First-principles data

Within LAK with a full core hole on r²SCAN geometries, an O atom (neighbours Ga at 1.83 Å (which has 4 O), Ga at 1.88 Å (5 O), In at 2.14 Å (5 O)) in amorphous mixed oxide of indium, gallium and zinc in the atomic proportions 1:4:1 (sample 2, generated by quenching, no defect introduced, smeared by 1 eV, energy axis anchored to the peak position measured for ZnO) (remark: not checked against measurements; a learned potential made the glass) is found to have an O K-edge XAS peak cross-section (1st of 4 peaks) of 1.15 Mb, an O K-edge absorption cross section at the 2nd of 4 peaks of 0.73 Mb, an O K-edge XAS peak height (absolute cross section, 3rd of 4 peaks) of 0.78 Mb and a photoabsorption cross-section σ at O K-edge peak 4 of 4 of 0.49 Mb.
Within r2SCAN, a Zn atom (bonded to 4 O; 3.07 Å from the defect) at interstitial H (charge +1; as a hydroxyl; nearest metals Zn at 2.5 Å, Zn at 2.5 Å, In at 2.7 Å, In at 2.7 Å and In at 2.7 Å) in amorphous mixed oxide of indium, gallium and zinc in the atomic proportions 1:1:2 (remark: not checked against measurements; a learned potential made the glass; includes a lasting rearrangement of the glass; without the cell's charged background, about 0.2 eV higher per unit of positive charge; with the core hole its sign may differ) is found to have an initial-state zinc 1s core-electron binding energy minus its mean value in the film without defects of 0.06 eV and a Zn 1s binding energy shift in the initial-state approximation, relative to the same atom without the defect of 0.28 eV.
Cleavage on the (101) plane of BaTiO3 (P4mm) (tetragonal perovskite structure, cut between atomic planes 0.05 Å apart, with O outermost on both sides) was studied in PBEsol on rescaled r²SCAN geometries (remark: not checked against measurements; in r2SCAN the structure is unstable, or nearly so, even before it's strained), where its maximum traction under rigid separation (estimated at the r2SCAN peak-traction opening) equals 23.1 GPa.
A Zn atom (bonded to 4 O; 2.71 Å from the defect) at an O vacancy holding one H (charge +1; as H on metal; the missing O was bonded to 1 Ga and 3 Zn; nearest metals Zn at 1.7 Å, Zn at 2.1 Å, Ga at 2.7 Å, Zn at 2.7 Å and Ga at 3.5 Å) in amorphous mixed oxide of indium, gallium and zinc in the atomic proportions 1:3:6 was studied in r2SCAN (remark: not checked against measurements; a learned potential made the glass; without the cell's charged background, about 0.2 eV higher per unit of positive charge; with the core hole its sign may differ), where its initial-state zinc 1s core-electron binding energy minus its mean value in the film without defects equals 0.41 eV and its Zn 1s binding energy shift in the initial-state approximation, relative to the same atom without the defect equals 0.16 eV.